Computed values

RPBE ΔSCF on r2SCAN+rVV10 geometries gives a Cl atom (bonded to Ti of the surface; one of 3 alike) of reacted InCl3 (split into In (on Si) and 3 × Cl (on Ti)) on clean C54-TiSi2(001) (surface coverage 0.64 nm⁻²) (remark: its lab check passed, but had no case like this; the thin slab distorts; the surface is metastable, as it has a lower form; other products may be lower) a Cl 2p3/2 core-level binding energy (CLBE, Fermi-level reference, aligned to one measured peak) of 198.36 eV.

PBEsol ΔSCF on r2SCAN+rVV10 geometries gives a Cl atom (bonded to Hf of the surface) of intact adsorbed SOCl2 on hydroxyl-covered monoclinic HfO2(-111) with OH densities of 2.3 nm⁻² (terminal) and 2.3 nm⁻² (bridging) (surface coverage 0.76 nm⁻²) (remark: its lab check passed, but had no case like this; partly dissociated, with a bond stretched by over 18%; at best metastable, as a reacted form is lower) a Cl 2p3/2 binding energy (referenced to the vacuum level of the adsorbate-free surface, calibrated to one measured line) of 203.23 eV.

r2SCAN ΔSCF on r2SCAN+rVV10 geometries gives a Cl atom (bonded to Ta, and to Ti of the surface) of intact adsorbed TaCl5 on TiN(111), with a full layer of O in the places of the next N, and H on one O in three (coverage 1.08 per nm²) (remark: its lab check passed, but had no case like this; an idealized termination; a bond of the surface opens) a Cl 2p3/2 core-level binding energy (CLBE, Fermi-level reference, aligned to one measured peak) of 199.58 eV.

HSE06 ΔSCF on r2SCAN+rVV10 geometries predicts that a Cl atom (bonded to 2 Zn of the surface; Cl-surface Zn 2.20 to 2.52 Å) of the adsorbed product of the step TiCl3* → TiCl2* + Cl* (earlier: TiCl4 dissociates at its bond to Cl) on pristine wurtzite ZnO(10-10) (surface coverage 0.75 nm⁻²) (remark: its lab check passed, but had no case like this; the product may have lower forms) has a Cl 2p3/2 binding energy (referenced to the vacuum level of the adsorbate-free surface, calibrated to one measured line) of 203.89 eV.